{"compound": "amorphous In-Ga-Zn oxide (In:Ga:Zn = 3:2:1)", "system": "O atom (bonded to 3 In and 1 Ga at 1.88 to 2.35 Å), defect-free, quenched sample 6", "method": "r2SCAN", "remark": "such values missed their lab check; a learned potential made the glass", "¹⁷O quadrupole coupling constant (C_Q) [MHz]": 2.72, "η (EFG)": 0.75}
{"compound": "metathesis reaction HfCl4 + In(CH3)3 → Hf(CH3)Cl3 + In(CH3)2Cl in the gas phase", "method": "r2SCAN-D4//ωB97X-D3(BJ)", "remark": "not checked against measurements", "relative enthalpy ΔH of the singlet TS in step 2 of 2 at 298 K (separated reactants as zero) [kJ mol⁻¹]": -23.0}
{"compound": "diamond-cubic Ge", "space_group": "Fd-3m", "system": "S on Ge's site next to a vacancy of Ge, at the measured lattice, charge +1, spin 1/2, about Cs symmetry, nucleus: Ge with 3 Ge at 2.46 to 2.48 Å, with the most spin", "method": "HSE06", "remark": "probably depends on the cell's size; sensitive to the k-mesh; rough, as it's sensitive to the k-mesh; the isotropic part lacks core polarization", "smallest-magnitude principal value of the ⁷³Ge hyperfine tensor [MHz]": -162, "⁷³Ge principal hyperfine coupling constant of intermediate magnitude [MHz]": -162, "largest-magnitude principal value of the ⁷³Ge hyperfine tensor [MHz]": -208}
{"compound": "H-decorated V_O near the interface between the (100) face of orthorhombic Hf0.5Zr0.5O2 and amorphous SiO2", "system": "1.9 Å deep in a-SiO2, measured from interface 1", "method": "HSE06", "remark": "one site in one model; this method missed its lab check", "isotropic 29Si hyperfine parameter at the most spin-polarized atom in charge state 0 [MHz]": -932.5}
{"compound": "cubic ZrC", "space_group": "Fm-3m", "system": "silicon-on-carbon substitution (SiC)", "method": "PBEsol on r2SCAN geometries", "remark": "not checked against measurements", "Si impurity formation energy, referenced to bulk Si and diamond [eV]": 2.37}
{"compound": "amorphous In-Zn mixed oxide with a molar In-to-Zn ratio of 1:5", "system": "Zn atom (bonded to 4 O; 3.45 Å from the defect) at interstitial H (charge +1; as a hydroxyl; nearest metals Zn at 2.3 Å, Zn at 2.4 Å, Zn at 2.6 Å, Zn at 2.7 Å and Zn at 2.8 Å)", "method": "LAK on r2SCAN geometries", "remark": "such values missed their lab check; a learned potential made the glass; includes a lasting rearrangement of the glass", "⁶⁷Zn quadrupole coupling C_Q (eQV_zz/h) [MHz]": 13.9}
{"compound": "cubic AlCo", "space_group": "Pm-3m", "system": "under equibiaxial tensile strain in the (110) plane, relaxed along the normal", "method": "RPBE", "in-plane Cauchy stress (σ_1 + σ_2)/2 under 12% biaxial strain [GPa]": 21.3, "in-plane Cauchy stress (σ_1 + σ_2)/2 under 14% biaxial strain [GPa]": 21.2, "in-plane Cauchy stress (σ_1 + σ_2)/2 under 16% biaxial strain [GPa]": 20.0}
{"compound": "amorphous InGaZnO_x (In/Ga/Zn molar ratio 2/1/3)", "system": "In atom (bonded to 5 O; 3.78 Å from the defect) at interstitial H (charge -1; as H on metal; nearest metals Ga at 1.6 Å, In at 2.1 Å, In at 2.9 Å, Zn at 3.4 Å and Ga at 3.7 Å)", "method": "HSE06 on r2SCAN geometries", "remark": "such values missed their lab check, which had only other elements; a learned potential made the glass; usually not the lowest form at this charge; includes a lasting rearrangement of the glass", "¹¹⁵In NMR quadrupolar coupling parameter C_Q [MHz]": 87}
{"compound": "amorphous SiO2 surface with 4.1 OH groups per nm²", "system": "band of the Hf-O stretch of O bonded to C and Hf (mixed with the O-C stretch of CH3 bonded to O; one mode per cell) at the reacting site after the step O-H* + O-Hf(OMe)3* → (O)2Hf(OMe)2* + MeOH (earlier: Hf(OMe)4 monomer binds at O-H and loses OMe as MeOH), A_cell = 1.5 nm²", "method": "r2SCAN+rVV10", "remark": "one small patch, and a learned potential made the glass; the product may have lower forms", "d_avg of the bonds involved in the stretching mode [Å]": 1.898, "Cartesian IFC between the bonded atoms in the bond direction [eV/Å²]": 26.9, "weight of the assigned motion in the band [%]": 79}
{"compound": "amorphous Ga-Zn mixed oxide with a molar Ga-to-Zn ratio of 1:5", "system": "O atom (neighbours Zn at 1.87 Å (which has 4 O), Zn at 1.91 Å (4 O), Zn at 1.93 Å (4 O)), defect-free, melt-quenched sample 2, broadened by 1 eV, energy scale aligned to the experimental peak of ZnO", "method": "r2SCAN with half a core hole", "remark": "not checked against measurements; a learned potential made the glass", "O K-edge absorption intensity at the top of peak 1 of 3 (as a cross section) [Mb]": 1.22, "O K-edge XANES peak height (absolute cross section, 2nd of 3 peaks) [Mb]": 0.57, "O K-edge XAS peak height (absolute cross section, 3rd of 3 peaks) [Mb]": 0.45}
{"compound": "single adsorbed Sb atom on θ-TaN(0001) bearing a full NH layer at the next N positions", "method": "RPBE", "remark": "the same calculation in r2SCAN+rVV10 missed its lab check on barriers; it may desorb before it hops; an idealized termination", "adatom migration barrier for hopping in the most favorable direction [eV]": 0.362}
{"compound": "amorphous InGaZnO_x (In/Ga/Zn molar ratio 2/3/1)", "system": "O atom (bonded to 2 In and 1 Ga; to 2 In and 2 Ga without the defect; 3.09 Å from the defect) at interstitial H (charge -1; as a hydroxyl; nearest metals Ga at 2.3 Å, Ga at 2.3 Å, Ga at 2.7 Å, In at 2.8 Å and In at 2.9 Å)", "method": "HSE06 on r2SCAN geometries", "remark": "such values missed their lab check; a learned potential made the glass; metals trap two of the electrons, and in HSE06 such forms are almost never as stable as charge +1", "¹⁷O quadrupole coupling constant (C_Q) [MHz]": 4.84}
{"compound": "CHOH* → CH* + OH* on Ir(100)", "method": "RPBE//rev-vdW-DF2", "remark": "not checked against measurements", "ΔE of reaction with adsorbates at infinite separation [eV]": -0.69}
{"compound": "AlN", "system": "oxygen–oxygen defect pair (ON–ON), charge +1, spin 1/2, about Cs symmetry, nucleus: Al with 4 N at 1.88 to 1.90 Å, 5.3 Å from the atom with the most spin", "method": "HSE06", "remark": "this charge is never the stable one", "quadrupole coupling constant C_Q(²⁷Al) [MHz]": -1.60, "quadrupole asymmetry parameter": 0.84, "Voronoi atomic spin population ρ [electrons]": 0.013, "net s-electron spin within the atom's projector augmented-wave sphere [electrons]": 0.004, "site-projected net spin of p character (PAW sphere) [electrons]": 0.004, "atomic d spin population ρ_d (PAW sphere) [electrons]": 0.001}
{"compound": "P_Si + H near the HfO2/Si(001) interface", "system": "3.1 Å inside the Si from interface 1, where its top (001) surface meets HfO2", "method": "HSE06", "remark": "one site in one model; its depth differs with its charge", "net spin magnetic moment in charge state 0 [μB]": 0.00}
{"compound": "transition state for diffusion of N into the ferromagnetic Co(0001) surface", "system": "the least strongly bound of 4.2 N/nm² adsorbed atoms (2 per cell), the others staying on the surface, on the path between its preferred site in the top 2.15 Å and its preferred site 2.15 to 4.3 Å below the surface", "method": "rev-vdW-DF2", "maximum host displacement Δr_max due to all N atoms in the cell [Å]": 0.27, "N-induced host strain energy (supercell total for all N atoms) [eV]": 1.31}
{"compound": "aqueous Si-N bond cleavage of Si(NH2)2-NH in the Si(NH2)2NH(SiH2NH) ring (silicon nitride cluster model) by HF with H3O⁺", "system": "associative route in 1 M pre-associated etchant with 3 extra explicit solvent waters", "method": "PBE0-D3(BJ)/SMD//B3LYP-D4", "remark": "this method missed its lab check; ωB97M-V's Si-N barriers are far below those from measured etch rates", "ΔG‡(25 °C, largest rise from reactants or any earlier minimum, incl. off-path) [kJ mol⁻¹]": 16.4}
{"compound": "cubic Sc2O3", "space_group": "Ia-3", "system": "vacancy of O next to interstitial H, charge 0, C1 symmetry, local vibrational mode: the 2nd highest of 2", "method": "HSE06 at r2SCAN's lattice", "remark": "the H fills the vacancy", "harm. freq. [1/cm]": 1006}
{"compound": "SiO2 on the Si3N4 substrate", "system": "N atom (bonded to 3 Si at 1.68 to 1.75 Å; 2.7 Å from the defect's centre; 1.4 Å into the amorphous Si3N4 from the interface) at an N dangling bond (backed by two Si) with Se in place of the N (charge -2; 3.7 Å into the amorphous Si3N4 from the interface) in a stack", "method": "PBEsol ΔSCF on HSE06 geometries", "remark": "atoms' shifts narrowly missed their lab check; one small model of the interface; atoms move off their sites", "N 1s BE shift vs. the same atom without the defect [eV]": -2.66, "initial-state contribution to the N 1s core-level shift relative to the same atom without the defect [eV]": -2.56, "N 1s ΔBE, final-state part (with defect minus without, same atom) [eV]": -0.10}
{"compound": "amorphous InGaZnO_x (In/Ga/Zn molar ratio 4/1/1)", "system": "O atom (neighbours Ga at 1.83 Å (which has 4 O), Zn at 2.02 Å (4 O), In at 2.09 Å (5 O); 2.58 Å from the defect) at an O vacancy (charge +2; the missing O was bonded to 2 In, 1 Ga and 1 Zn; nearest metals Zn at 2.2 Å, Ga at 2.3 Å, In at 2.5 Å, In at 2.5 Å and Ga at 3.2 Å)", "method": "LAK with a full core hole on r2SCAN geometries", "remark": "such values missed their lab check; a learned potential made the glass; includes a lasting rearrangement of the glass", "defect-induced shift of the same atom's O K-edge onset [eV]": -0.36, "shift in the center of gravity of the O K-edge absorption relative to the same atom without the defect [eV]": -0.07}
{"compound": "CCHCHCHCCHCHC* + O* -> CCHCHCCCHCHC* + OH* on Pt (111)", "method": "r2SCAN+rVV10//rev-vdW-DF2", "remark": "the same calculation in rev-vdW-DF2 missed its lab check", "ΔE‡ from the separately adsorbed reactants [eV]": 1.31}
{"compound": "monoclinic HfO2", "space_group": "P2_1/c", "system": "carbon–indium defect pair (CO–InHf), charge 0, spin 1/2, on the O site with 3 Hf at a mean 2.08 Å, about C1 symmetry, nucleus: C with 1 O at 1.45 Å, 1 In at 2.10 Å and 1 Hf at 2.24 Å, part of the defect and with the most spin", "method": "HSE06", "¹³C Fermi contact term a [MHz]": 100, "dipolar ¹³C hyperfine coupling constant T (A∥ = a_iso + 2T) [MHz]": 67.6, "Voronoi atomic spin population ρ [electrons]": 0.754, "net s-electron spin within the atom's projector augmented-wave sphere [electrons]": 0.027, "site-projected net spin of p character (PAW sphere) [electrons]": 0.370}
{"compound": "reaction of H2O2 with Zn(OH)(TeH)(H2O)2 in water to give H2O and Zn(OH)(OTeH)(H2O)2", "system": "undissociated solutes at 1 mol L⁻¹ in pure water, no explicit solvent molecules", "method": "ωB97M-V/C-PCM//B3LYP-D4", "remark": "checked against only a few measurements", "reaction free energy at 25 °C [kJ mol⁻¹]": -168.6}
{"compound": "free-standing (0001) La2O3 slab (hexagonal, P-3m1) comprising 6 cation layers", "system": "indexed on a 3.9 × 3.9 × 6.1 Å cell, 2×2 cell, bare, doped with 1 Si for La and 1 N for O per 53 Å² cell, dopants in the second cation layer", "method": "PBEsol on r2SCAN+rVV10 geometries", "remark": "the same calculation in r2SCAN+rVV10 missed its lab check", "E_seg (vs. middle of the slab, negative = favorable) [eV per Si]": -0.137}